First-principles data

When the monoclinic cesium silver sulfide CsAg3S2(100) surface (#12) (21.9 Å film) is calculated with LDA, the E_vac − E_VBM is 4.20 eV.

When a Te-on-Sb substitution in orthorhombic aluminum antimonide (#36) (under +0.5% of biaxial strain in the (11-20) plane, 12.5% Te) is calculated with PBEsol, the theoretical largest spacing between adjacent energy levels near the Fermi level is 0.773 eV and the theoretical E_LUMO − E_HOMO is 0.000 eV. When undoped AlSb (phase not stated) is measured, the band gap is 1.6 eV (indirect, conduction minimum near X).

When monoclinic intermetallic Fe3Ni2Au3 (#10) is calculated with LDA, the magnetic moment is 1.10 Bohr magnetons per atom.

When the trigonal strontium cadmium phosphide SrCd2P2(0001) surface (#164) (7.3 Å film) is calculated with PBE, the electron affinity χ is 3.49 eV.

When a (110)-oriented film of aluminum phosphide (about 8 Å thick, with Sb for the outermost P) is calculated with r²SCAN+D4, the theoretical Eg^dir is 0.689 eV.

When neutral antisite B on the C sublattice in monoclinic LaB2C2 (#12) (30-atom cell) is calculated with PBE, the avg. 1NN radial relaxation around the defect (+ outward, − inward) is 0.075 Å and the maximum host-atom displacement Δr_max is 0.112 Å.

When the tetragonal Ti3CN2(001) surface (#139) (19.1 Å film) is calculated with PBE, the D(E) averaged from about 0.2 eV below to about 0.2 eV above EF is 0.343 states/eV per atom.

We ran PBE on the monoclinic ordered Hf0.5Ti0.5S2(010) surface (#7) (6.2 Å film) and found that its surface formation energy is 0.19 J/m2.

When the orthorhombic intermetallic PdNi2(100) surface (#71) (4.0 Å film) is calculated with PBE, the D(E) averaged from about 0.2 eV below to about 0.2 eV above EF is 1.633 states/eV per atom, the spin polarization near the Fermi level is -77.94 % and the maximum local spin moment is 0.861 Bohr magnetons.

When Se substituting for As in InAl2P2As (P3m1) (1 in 9) is calculated with MACE-MPA-0 (machine-learned potential), the ΔE_sub is -0.32 eV.

We ran PET-OMat-S+D3(BJ) (machine-learned potential) on a 2D sheet of hexagonal tungsten disulfide (#194) (4 layers) and found that its energy of cleavage is 0.55 J/m2.

We ran r²SCAN on rhombohedral SnPbSeTe (#160) and found that its average volume per atom is 30.9 Å^3/atom.

When the monoclinic ordered NbAs0.5P0.5(010) surface (#7) (14.3 Å film) is calculated with PBE, the electron affinity χ is 3.97 eV.

We ran PBE on a Br-on-Se substitution in a sheet of TiSSe (25% Br) and found that its D(E) averaged from about 0.4 eV below to about 0.4 eV above EF is 0.425 states/eV per atom.

When neutral interstitial Na in hexagonal sodium lanthanum nickel silicide NaLaNi4Si2 (#187) (32-atom cell) is calculated with r²SCAN, the D(E) averaged from about 0.4 eV below to about 0.4 eV above EF is 0.591 states/eV per atom.

We ran HSE06 on a 2D sheet of Fe2AsCl and found that its maximum local spin moment is 3.019 Bohr magnetons.